Calculated properties

rhombohedral Cu3IrMg2 (R-3m, rhombohedral), ion: Cu, by: vacancy, directions: 1 by a learned potential (on structures that it relaxed and DFT didn't) => Cu vacancy migration barrier along the lowest-energy path (machine-learning potential) 0.31 eV